First-principles data

Task: estimate the a mean-field microkinetic model on optB88-vdW//rev-vdW-DF2 (worse than guessing on published processes) result for thermal ABC-type ALD of Mo3Si (A = MoO2Cl2, B = Si2Cl6, C = H2) on Si-terminated Mo3Si(110) (doses: 10 Pa for 2 s then 100 Pa for 10 s then 100 Pa for 10 s, with 5 s purges) (remark: this model missed its lab check; some by-products' volatility is assumed; saturation is unsure, as dense layers rebuild the surface; no growth of Mo3Si, with solid SiO2 favoured; that may be false, as this functional puts deposition too far uphill).
Answer: net Mo gain per ALD cycle at a substrate temperature of 100 °C 0.00 atoms/nm², net Si gain per ALD cycle at a substrate temperature of 100 °C 0.00 atoms/nm², net Mo gain per ALD cycle at a substrate temperature of 200 °C 0.15 atoms/nm² and net Si gain per ALD cycle at a substrate temperature of 200 °C 0.048 atoms/nm²

Q: What does a mean-field microkinetic model on r2SCAN+rVV10//rev-vdW-DF2 (worse than guessing on published processes) give for Mo deposition on an Mo(110) substrate by thermal ALD with sequential exposures to MoBr4 and then CH3CH(CH3)OH (doses: 10 Pa for 2 s then 100 Pa for 10 s, with 5 s purges) (remark: this model missed its lab check; no growth of Mo, with solid MoBr2 favoured; that may be false, as this functional puts deposition too far uphill)?
A: The net Mo gain per ALD cycle at a substrate temperature of 100 °C is 0.00 atoms/nm².

Q: What does a mean-field microkinetic model on optB88-vdW//rev-vdW-DF2 (worse than guessing on published processes) give for thermal ALD of MoSi2 on the Si-terminated (112) face of MoSi2 in its tetragonal structure (MoCl4 pulse, then SiHCl3 pulse, then H2 pulse) (doses: 10 Pa for 2 s then 100 Pa for 10 s then 100 Pa for 10 s, with 5 s purges) (remark: this model missed its lab check; some by-products' volatility is assumed; etching; that may be false, as this functional puts deposition too far uphill; the amount may depend on the film's assumed reach)?
A: The net Mo gain per ALD cycle at a substrate temperature of 400 °C is -1.0 atoms/nm² and the net Si gain per ALD cycle at a substrate temperature of 400 °C is -2.1 atoms/nm².